Compound  System  Method  Remark  Center of gravity of the O K-edge absorption from 528 to 548 eV (mean of the 4 sites coordinated to 2 In, 1 eV broadening, energy scale calibrated to the measured ZnO peak) [eV]  O K-edge XAS centroid (528–548 eV, 1 eV broadening, calibrated to the measured ZnO peak), averaged over the 7 sites bonded to 2 In and 1 Ga [eV]
amorphous form of InGaZnO$_{4}$  hydroxyl's O at interstitial H (charge +1)  r2SCAN with a full core hole  such values missed their lab check; a learned potential made the glass; some sites aren't minima in HSE06; some sites include a lasting rearrangement of the glass  539.41  539.36